Task: estimate the r²SCAN+rVV10//rev-vdW-DF2 result for C₂H₅/γ-TiAl(110) (Al-terminated) (remark: the same calculation in rev-vdW-DF2 missed its lab check; the slab's lower magnetic state isn't used).
Answer: formation energy (reference species: CH₄(g), H₂(g)) 1.42 eV

Task: estimate the r²SCAN+rVV10 result for the reaction Si-N + HF → Si-F + H-N of one molecule with one Si-N bond in amorphous SiOCN with 11 at.% H (Si₄₀O₄₀N₁₈C₁₀H₁₄ model) (for a single 1.73 Å bond selected for its low transition-state energy, attacked Si coordinated by 3 O and 1 N, leaving N by 1 H and 2 Si at 116° and 116° to that bond) (remark: the glass is a bond-switching model).
Answer: change in zero-point energy on forming the prereaction complex from the gas-phase molecule and the empty glass 0.07 eV and zero-point energy correction to the reaction energy (relative to the free gas and the empty glass) 0.13 eV